[HISS] O vacancy with 2 of its neighboring O swapped for 2 N, near the a-SiO2/a-InGaZnO4 interface, 1.6 Å into the a-SiO2 from interface 1 (remark: one site in one model; includes a wider rearrangement of the stack; an unsure charge correction; the same calculation in HSE06 missed its lab check): (+6/+4) charge transition level above the VBM of amorphous InGaZnO4 = 0.96 eV, (+4/+3) charge transition level above the VBM of amorphous InGaZnO4 = 1.64 eV